Calculated properties

r2SCAN+rVV10 gives the (110) surface of Mg4Sb2Te (I-42d) a surface energy of 0.60 J m-2.

r2SCAN predicts that the (010) surface of Cu4CdGe2S7 (Cc) has a surface energy of 0.49 J m-2.

r2SCAN gives SrSc2O4 (Pnma) a computed minimum vertical gap between the valence and conduction bands of 4.01 eV.

r2SCAN predicts that D1a WNi<sub>4</sub> has a heat of formation of -0.06 eV/atom.